Simulation summary

1. Sc$_3$Si$_5$ [No. 157], neutral vacancy on the Si sublattice (6-fold site), 24-atom cell, Sc-rich: vdW-DF-C09 (remark: doubtful: it includes the strain energy of another functional's geometry) formation energy -0.17 eV
2. ordered CsBr$_{0.6}$I$_{0.4}$ [No. 12], neutral F interstitial, 30-atom cell: DFT-PBEsol net spin moment of the cell 0.978 μB, largest spin moment on one atom 0.151 μB
3. GeSc$_2$Te$_4$ [No. 119]: DFT-r2SCAN volume 29.2 Å³ per atom
4. CaIr$_2$SiGe [No. 129], (100) surface plane, 8.3 Å film: DFT-HSE06 (remark: doubtful: it includes the strain energy of another functional's geometry) surface energy 1.40 J/m²
5. hexagonal WSi$_2$ [No. 180], substitutional Br impurity at the Si site, 1 in 18: vdW-DF3-opt1 computed gap between filled and empty levels 0.000 eV
6. La$_3$Pt$_2$Zn$_4$ [No. 12], substitutional Ni impurity at the Pt site, 1 in 6: MACE-MPA-0 (machine-learned potential) substitution energy 1.65 eV
7. Ca4Rh3H12 [Im-3m], F substituting for H (1-fold site), 1 in 24: DFT-HSE06 substitution energy -3.50 eV
8. AgZnGaS$_3$ [No. 8], substitutional P impurity at the S site (next to 1 Ag, 1 Ga and 2 Zn), 1 in 18: DFT-r2SCAN computed widest gap near the Fermi level 1.330 eV, computed gap between filled and empty levels 0.000 eV